{"compound": "second transition state in the aqueous cleavage of the Si-C bond of SiF3-C(SiH3)3 (a cluster model of SiC or SiCO) by HF2⁻", "system": "3 further explicit waters, etchant at 1 mol/L, associative path; at this point: Si-F forms and H transfer", "method": "ωB97M-V/SMD//B3LYP-D4", "Si-C WBO (bond to leaving group)": 0.66, "IAO-derived charge of the silicon center [e]": 1.91, "q_IAO(leaving C) [e]": -1.44, "Si-F WBO (bond being formed)": 0.19}